Simulation summary

When GaN (wurtzite), Ca content 16.7% and Zr content 16.7% of cation sites ((0001)-oriented film at 0% biaxial strain, single Ga₃₂Ca₈Zr₈N₄₈ special quasirandom structure) is calculated with r2SCAN (remark: not checked against measurements), the open-circuit LA velocity along c, vL^D is 6.61 km/s.

When wurtzite ZnO with Ca on 50% of the cation sites (stress-free, one quasi-random Zn24Ca24O48 cell) is calculated with r2SCAN (remark: not checked against measurements), the open-circuit LA velocity along c, vL^D is 5.84 km/s.